Calculated properties

formula  case  theory  remark  result
B-substituted wurtzite GaN (4.17% cation-site substitution)  (0001)-oriented film at +3% epitaxial strain, biaxial, one Ga<sub>46</sub>B<sub>2</sub>N<sub>48</sub> special quasirandom structure, uniform switching through the hexagonal layered (h-BN-type) phase  r²SCAN+rVV10  not checked against measurements  polarisation switching barrier 419.2 meV per formula unit; total energy change on polarization reversal with the dopant configuration frozen 0.0 meV per formula unit
restructured bare (001) surface of monoclinic HfO<sub>2</sub> following uptake of 2.8 HCl per nm²  1.05 nm² surface cell  HSE06//r²SCAN+rVV10  -  valence band maximum of the slab's upper half relative to vacuum -8.62 eV; local LUMO energy in the slab's upper half (vacuum level as zero) -2.81 eV
Ta(NMe2)5 adsorbed on Si(100)-(2×1), with one F on each dimer atom  coverage 0.85 per nm², intact  RPBE-D3//r²SCAN+rVV10  not checked against measurements; at best metastable, as a reacted form is lower in r2SCAN+rVV10  E<sub>ads</sub> (negative for stable adsorption) -0.50 eV
extra aluminum atom in porous organosilicate glass (SiCOH) with a 2:3 methyl-to-Si ratio  charge q = +2, E<sub>F</sub> − E<sub>VBM</sub> = E<sub>g</sub>/2, mean of the per-cell minimum-energy sites  DFT-r2SCAN  not checked against measurements; the glass is a bond-switching model  solution energy relative to bulk Al 3.76 eV; solution energy relative to a free aluminum atom 0.17 eV
α-AlF<sub>3</sub>(01-12) plus one AlF<sub>3</sub> unit  reaction Al* + 3 F* + Sn(acac)2(g) → AlF2(acac)(g) + SnF(acac)(g) at the added Al atom (originally bonded to 5 F), 1.92 nm² surface cell  HSE06-D3(BJ)//r²SCAN+rVV10  r2SCAN+rVV10 missed its lab check on which materials etch  overall reaction energy, normalized per atom removed 1.77 eV
(101)-oriented α-cristobalite SiO<sub>2</sub> with a single-silanol surface concentration of 4.9 × 10¹⁴ cm⁻²  Hf atom (in C12H29HfO4; bonded to 4 O, and to 2 O of the surface) of reacted Hf(OiPr)4 (turned into C12H29HfO4 (with H from the slab, on O)), adsorbed at an areal density of 0.61/nm²  r²SCAN ΔSCF on r²SCAN+rVV10 geometries  not checked against measurements; other products may be lower; less sure for a transition metal in a compound  core-level Hf 4f7/2 binding-energy shift (relative to Hf bonded to 4 O in gaseous Hf(OiPr)4) 0.22 eV; initial-state part of the Hf 4f7/2 shift (relative to Hf bonded to 4 O in gaseous Hf(OiPr)4) 0.85 eV; final-state (screening) part of the Hf 4f7/2 shift (relative to Hf bonded to 4 O in gaseous Hf(OiPr)4) -0.63 eV
amorphous Al2O3 with 7.2 OH per nm²  Cl atom (bonded to In, and to Al of the surface) of intact adsorbed InCl3, coverage 0.90 per nm²  PBEsol ΔSCF on r²SCAN+rVV10 geometries  its lab check passed, but had no case like this; one small patch, and a learned potential made the glass; the surface is metastable, as it has a lower form; a bond of the surface opens  Cl 2p3/2 BE (vs. E<sub>vac</sub> of the adsorbate-free surface, one-point calibration to experiment) 203.58 eV
bilayer model 2 of a-HfO<sub>2</sub> on top of a-SiO<sub>2</sub>  O atom (bonded to 1 Si at 1.65 Å and 2 Hf at 2.20 to 2.22 Å; 0.4 Å into the amorphous SiO2 from the interface) in a stack  HSE06 ΔSCF  atoms' shifts narrowly missed their lab check; one small model of the interface; includes this model's interface dipole  oxygen 1s binding energy minus its average over the interior of the amorphous HfO<sub>2</sub> layer 0.82 eV
gas-phase ion-pair formation e⁻ + RhCp(OH2) → RhCp⁻ + H2O⁺ + e⁻  -  B2GP-PLYP-D3(BJ)//ωB97X-D3(BJ)  not checked against measurements  thermodynamic threshold (T = 0 K) 12.43 eV
gaseous CF2I2  name: difluorodiiodomethane  CCSD(T)//ωB97X-D3(BJ)  not checked against measurements  adiabatic IE with rearrangement upon ionization 9.55 eV; EA_vert 0.66 eV; EA_ad 1.65 eV; anion vertical electron detachment energy (VEDE) 2.52 eV
the reaction CH3CHC(C)O* → CH2CHC(C)O* + H* on Mo(321)  -  RPBE//rev-vdW-DF2  not checked against measurements  energy of reaction with all species adsorbed separately -0.76 eV
aqueous-phase scission of the silicon–nitrogen bond in Si(CH<sub>3</sub>)(NH<sub>2</sub>)<sub>2</sub>-NHSiH<sub>3</sub> (a molecular model for SiCN) by HF  3 added explicit waters, c(etchant) = 1 mol/L, associative path instead of the lowest path located  LC-ωPBE-D3(BJ)/SMD//B3LYP-D4  this method missed its lab check; ωB97M-V's Si-N barriers are far below those from measured etch rates  largest free energy barrier at 25 °C measured from the reactants or any preceding minimum 62.2 kJ mol⁻¹